Within B3LYP-D4/C-PCM, the intermediate in the aqueous cleavage of the Ga-O bond of Ga(OH)2(H2O)-OSn(OH)3 (a cluster model of an oxide of In, Ga, Zn or Sn, such as IGZO or ITO) by HF (3 further explicit waters, etchant at 1 mol/L, a path on which the metal first binds the new group; at this point: with the bond whole and a new group other than water on the metal) is found to have a Ga-O distance (bond to the leaving group) of 1.892 Å, a Ga-F distance (new bond) of 1.819 Å and an angle between the new bond and the bond to the leaving group of 107 degrees.
Within B3LYP-D4/C-PCM, the first transition state in the aqueous cleavage of the Ga-O bond of Ga(OH)2(H2O)-OZn(OH)(H2O)2 (a cluster model of an oxide of In, Ga, Zn or Sn, such as IGZO or ITO) by HF with H3O⁺ (3 further explicit waters, etchant at 1 mol/L, its parts already together, a path on which the metal first binds the new group; at this point: Ga-F forms) is found to have a Ga-O distance (bond to the leaving group) of 1.891 Å, a magnitude of the imaginary frequency of 62 cm-1, a Ga-F distance (forming bond) of 2.965 Å and an angle between the forming bond and the bond to the leaving group of 81 degrees.
Within B3LYP-D4/C-PCM, the intermediate for Ga-O bond breaking in aqueous HF etching of Ga2O3 (cluster model Ga(OH)2(H2O)-OGa(OH)2(H2O)) (3 further explicit waters, etchant at 1 mol/L, a path on which the metal first binds the new group; at this point: with the bond whole and a new group other than water on the metal) is found to have a Ga-O distance (bond to the leaving group) of 1.896 Å, a Ga-F distance (new bond) of 1.826 Å and an angle between the new bond and the bond to the leaving group of 104 degrees.
gaseous Ga(OiPr) was studied in PBE0-D3(BJ), where its Ga-O distance (centre to ligand) equals 1.789 Å, its intrinsic atomic orbital charge on the central Ga equals 0.41 e and its Bader charge on the central Ga equals 0.68 e.
Within B3LYP-D4/C-PCM, the third intermediate in the aqueous cleavage of the Ga-O bond of Ga(OH)2(H2O)-OZn(OH)(H2O)2 (a cluster model of an oxide of In, Ga, Zn or Sn, such as IGZO or ITO) by oxalic acid (3 further explicit waters, etchant at 1 mol/L, a path on which the metal first binds the new group; at this point: with the bond whole and a new group other than water on the metal) is found to have a Ga-O distance (bond to the leaving group) of 2.135 Å.
Within B3LYP-D4/C-PCM, the first transition state in the aqueous cleavage of the Ga-O bond of Ga(OH)2(H2O)-OGa(OH)2(H2O) (a cluster model of Ga2O3) by acetic acid (3 further explicit waters, etchant at 1 mol/L, a path on which the metal first binds the new group; at this point: Ga-O forms and H transfer) is found to have a Ga-O distance (bond to the leaving group) of 1.905 Å, a magnitude of the imaginary frequency of 64 cm-1, a Ga-O distance (forming bond) of 2.790 Å and an angle between the forming bond and the bond to the leaving group of 69 degrees.
Within B3LYP-D4/C-PCM, the first intermediate in the aqueous cleavage of the Ga-O bond of Ga(OH)2(H2O)-OSi(OH)3 (a cluster model of a silicate of Ga) by HF2⁻ (3 further explicit waters, etchant at 1 mol/L, a path on which the metal first binds the new group; at this point: with the bond whole and a new group other than water on the metal) is found to have a Ga-O distance (bond to the leaving group) of 1.828 Å, a Ga-F distance (new bond) of 1.815 Å and an angle between the new bond and the bond to the leaving group of 110 degrees.
the intermediate in the aqueous cleavage of the Ga-O bond of Ga(OH)2(H2O)-OZn(OH)(H2O)2 (a cluster model of an oxide of In, Ga, Zn or Sn, such as IGZO or ITO) by F⁻ (3 further explicit waters, etchant at 1 mol/L, a path on which the metal first binds the new group; at this point: with the bond whole and a new group other than water on the metal) was studied in B3LYP-D4/C-PCM, where its Ga-O distance (bond to the leaving group) equals 1.909 Å, its Ga-F distance (new bond) equals 1.950 Å and its angle between the new bond and the bond to the leaving group equals 90 degrees.
Within B3LYP-D4/C-PCM, the second transition state in the aqueous cleavage of the Ga-O bond of Ga(OH)2(H2O)-OGa(OH)2(H2O) (a cluster model of Ga2O3) by HO2⁻ (keeping its O-O bond) (3 further explicit waters, etchant at 1 mol/L, a path on which the metal first binds the new group; at this point: H transfer) is found to have a Ga-O distance (bond to the leaving group) of 1.818 Å and a magnitude of the imaginary frequency of 407 cm-1.
Within B3LYP-D4/C-PCM, the second intermediate in the aqueous cleavage of the Ga-O bond of Ga(OH)2(H2O)-OSn(OH)3 (a cluster model of an oxide of In, Ga, Zn or Sn, such as IGZO or ITO) by oxalic acid (3 further explicit waters, etchant at 1 mol/L, a path on which the metal first binds the new group; at this point: with the bond whole and a new group other than water on the metal) is found to have a Ga-O distance (bond to the leaving group) of 1.925 Å.
Within ωB97X-D3(BJ), gaseous Ga(OH)⁺ (doublet, cation of: hydroxogallium) is found to have a Ga-O distance of 1.757 Å.
Within B3LYP-D4/C-PCM, the third transition state in the aqueous cleavage of the Ga-O bond of Ga(OH)2(H2O)-OGa(OH)2(H2O) (a cluster model of Ga2O3) by two HF (3 further explicit waters, etchant at 1 mol/L, its parts already together, a path on which the metal first binds the new group; at this point: Ga-O breaks) is found to have a Ga-O distance (bond to the leaving group) of 2.767 Å and a magnitude of the imaginary frequency of 103 cm-1.
Within B3LYP-D4/C-PCM, the first transition state in the aqueous cleavage of the Ga-O bond of [Ga(OH)3-OSi(OH)3]⁻ (a cluster model of a silicate of Ga) by HCl (3 further explicit waters, etchant at 1 mol/L, its parts already together, a path on which the metal first binds the new group; at this point: Ga-Cl forms) (remark: the vibrations don't confirm a saddle) is found to have a Ga-O distance (bond to the leaving group) of 1.842 Å, a Ga-Cl distance (forming bond) of 3.595 Å and an angle between the forming bond and the bond to the leaving group of 84 degrees.
aqueous-phase Ga(OH)2(H2O)-OGa(OH)2(H2O) (before any attack on the bond shown by the dash, its lowest tautomer has a proton moved) was studied in B3LYP-D4/C-PCM, where its Ga-O distance (bond to the leaving group) equals 1.939 Å.
the first intermediate in the aqueous cleavage of the Ga-O bond of Ga(OH)2(H2O)-OZn(OH)(H2O)2 (a cluster model of an oxide of In, Ga, Zn or Sn, such as IGZO or ITO) by oxalic acid (3 further explicit waters, etchant at 1 mol/L, a path on which the metal first binds the new group; at this point: with the bond whole and a new group other than water on the metal) was studied in B3LYP-D4/C-PCM, where its Ga-O distance (bond to the leaving group) equals 1.867 Å.
Within B3LYP-D4/C-PCM, the second intermediate in the aqueous cleavage of the Ga-O bond of Ga(OH)2(H2O)-OSi(OH)3 (a cluster model of a silicate of Ga) by HCl (3 further explicit waters, etchant at 1 mol/L, its parts already together, a path on which the metal first binds the new group; at this point: with the bond whole and a new group other than water on the metal) is found to have a Ga-O distance (bond to the leaving group) of 1.947 Å, a Ga-Cl distance (new bond) of 2.199 Å and an angle between the new bond and the bond to the leaving group of 107 degrees.